Calculated properties

Sc7AlN8 (space group C2/m) by DFT (PBEsol) -> lowest optical phonon at the zone centre (negative if imaginary) 170.4 cm⁻¹
Sc<sub>4</sub>InAlN<sub>6</sub> (space group C2/m), under uniaxial strain of -2% in the [001] direction by DFT (PBE) -> lowest optical phonon at the zone centre (negative if imaginary) 119.6 cm⁻¹
MnPdNiIn (space group F-43m) by PET-OMat-S (machine-learned potential) -> lowest optical phonon at the zone centre (negative if imaginary) 116.7 cm⁻¹
SrMgBr<sub>4</sub> (space group R-3m) by PET-MAD-S 1.6 (machine-learned potential) -> lowest optical phonon at the zone centre (negative if imaginary) -136.4 cm⁻¹